First-principles data

Task: estimate the r2SCAN+rVV10 result for a Si atom (in SiH3; bonded to 3 H, and to O of the surface) of reacted Si2H6 (split into SiH3 (on Si) and H4OSi (with OH from the slab, with no bond to the surface)) on OH- and H-passivated Si(100)-2×1 (one of each per dimer, OH lining one side of the row and H the other) (coverage = 0.85/nm2) (remark: other products may be lower).
Answer: minimum Si–H bond length 1.48 angstrom, d_max(Si–H) 1.49 angstrom, Si–O bond length to the surface 1.64 angstrom and vertical offset Δz from the highest non-H atom of the pre-adsorption surface 1.7 angstrom

Task: estimate the ωB97X-D3(BJ) result for gaseous GaBr3(NCMe)⁺ (doublet, cation of: (acetonitrile)tribromogallium).
Answer: zero-point energy correction 1.367 eV

Q: What does HSE06 ΔSCF on r2SCAN geometries give for an O atom (neighbours Ga at 1.83 Å (which has 4 O), Zn at 1.99 Å (4 O), In at 2.18 Å (6 O)) in a-InGaZnO (In:Ga:Zn = 2:2:1) (undefected host, quenched structure no. 8) (remark: not checked against measurements; a learned potential made the glass)?
A: The core-electron binding energy shift ΔCEBE of O 1s from the O mean in the defect-free film is -0.72 eV.

Q: What does PBE0-D3(BJ)//ωB97X-D3(BJ) give for the gas-phase dissociative electron attachment e⁻ + Ta(O)H(OiPr)2 → TaO(OiPr)2 + H⁻ (remark: not checked against measurements)?
A: The thermodynamic threshold (T = 0 K) is 2.79 eV.

Q: What does PBE0-D3(BJ)//ωB97X-D3(BJ) give for AlCl3 + AlH3 → AlHCl2 + AlH2Cl (gas-phase ligand exchange) (remark: not checked against measurements)?
A: The ΔrH(298 K) is -18.4 kJ mol⁻¹.

Q: What does ωB97M-V//ωB97X-D3(BJ) give for the gas-phase dissociation Rh(CO)(CNMe)⁻ → Rh(CO)⁻ + CNMe (CNMe: methyl isocyanide) (remark: not checked against measurements; unsure, as CCSD(T) disagrees)?
A: The energy change on dissociation at 0 K is 1.82 eV.

Q: What does harmonic transition-state theory on RPBE//rev-vdW-DF2 give for WOCl4(ads) → WOCl3(ads) + Cl(ads) on Si-terminated tetragonal WSi2(112) (remark: the surface itself rearranges; the barrier may be too low, as DFT didn't follow the whole path; the saddle is mainly another motion than the bond's breaking)?
A: The log10(k_rev/s⁻¹) at 300 °C, per site at unit coverages is 0.5.

Q: What does LAK on r2SCAN geometries give for an O atom (bonded to 3 In and 1 Zn; 3.86 Å from the defect) at interstitial H (charge -1; as H on metal; nearest metals In at 1.8 Å, In at 2.1 Å, Zn at 2.2 Å, Zn at 2.8 Å and Ga at 3.0 Å) in a-InGaZnO (In:Ga:Zn = 4:1:1) (remark: such values missed their lab check; a learned potential made the glass; the structure isn't a minimum in HSE06; usually not the lowest form at this charge)?
A: The ¹⁷O quadrupolar coupling constant C_Q is -1.92 MHz.

Task: estimate the G0W0 from r2SCAN + r2SCAN relaxation energies result for interstitial Ni in InAl7N8 (Cm) (an ordered alloy) (remark: a lower state may be missing; less sure for a partly filled d or f shell; the host's gap may be too narrow; not converged with the cell's size; not checked against measurements).
Answer: (+/0) CTL above the VBM 3.05 eV

Task: estimate the r2SCAN ΔSCF on HSE06 geometries result for an O atom (bonded to 4 Hf at 2.09 to 2.26 Å; 5.3 Å into the orthorhombic HfO2 from the interface) in a stack of orthorhombic HfO2(100) film on an amorphous SiO2 substrate (remark: atoms' shifts narrowly missed their lab check; one small model of the interface).
Answer: O 1s core-level shift relative to the mean binding energy inside orthorhombic HfO2 0.26 eV

Q: What does DFT-r2SCAN give for a Zn atom (bonded to 4 O; 2.41 Å from the defect) at interstitial H (charge -1; as a hydroxyl; nearest metals Zn at 2.3 Å, Zn at 2.4 Å, In at 2.5 Å, Ga at 2.6 Å and Ga at 2.8 Å) in a-InGaZnO (In:Ga:Zn = 1:1:2) (remark: such values missed their lab check; a learned potential made the glass; it may ionize in a larger cell; metals trap two of the electrons, and in HSE06 such forms are almost never as stable as charge +1)?
A: The ⁶⁷Zn NQCC (C_Q) is 17.8 MHz and the electric field gradient asymmetry parameter is 0.71.

Q: What does LAK ΔSCF on r2SCAN geometries give for an O atom (neighbours Zn at 1.96 Å (which has 5 O), In at 2.11 Å (6 O), In at 2.13 Å (3 O); 3.06 Å from the defect) at an O vacancy holding one H (charge -1; as H on metal; the missing O was bonded to 3 In and 1 Zn; nearest metals In at 1.7 Å, In at 2.0 Å, In at 2.3 Å, In at 3.5 Å and In at 3.9 Å) in a-InGaZnO (In:Ga:Zn = 10:1:1) (remark: not checked against measurements; a learned potential made the glass; it may ionize in a larger cell; metals trap two of the electrons, and in HSE06 such forms are almost never as stable as charge +1; without the cell's charged background, about 0.2 eV higher per unit of positive charge)?
A: The core-electron binding energy shift ΔCEBE of O 1s from the O mean in the defect-free film is -0.36 eV.

Task: estimate the harmonic transition-state theory on optB88-vdW//rev-vdW-DF2 result for the reaction AlF2* → AlF* + F* on W(110) (remark: the same calculation in rev-vdW-DF2 missed its lab check on barriers).
Answer: log10 of the forward rate constant in s⁻¹ at 200 °C 7.4, log10 of the forward rate constant in s⁻¹ at 300 °C 8.3, log10 of the forward rate constant in s⁻¹ at 400 °C 9.0 and log10(k_rev/s⁻¹) at 300 °C, per site at unit coverages 10.5

Task: estimate the r2SCAN+rVV10 result for a fully strained (unrelaxed in-plane) epitaxial Ti layer on Pt(100) (3 ML coverage).
Answer: surface work function 4.17 eV, shortest bond from the contact layer to a substrate Pt atom 2.70 angstrom, absolute Hirshfeld spin moment per atom of the top layer 1.14 μB and top-layer d-band centroid relative to the Fermi energy 1.27 eV

Q: What does ωB97M-V//ωB97X-D3(BJ) give for the gas-phase dissociative ionization e⁻ + Co(allyl)(CO) → Co(CO)⁺ + allyl + 2 e⁻ (remark: not checked against measurements; unsure, as CCSD(T) disagrees)?
A: The thermodynamic threshold (T = 0 K) is 9.26 eV.

Q: What does r2SCAN+rVV10 give for (benzene)(1,3-cyclohexadiene)ruthenium adsorbed on amorphous SiO2 with 4.1 Si-CH3 per nm² (not dissociated, surface concentration 0.69E14 cm-2) (remark: one small patch, and a learned potential made the glass)?
A: The shortest adsorbate-surface C(ads)···H(surf) contact (non-bonded) is 2.68 angstrom, the largest Δr(Ru–C) upon adsorption is 0.046 angstrom and the largest C-C bond length change upon adsorption is -0.013 angstrom.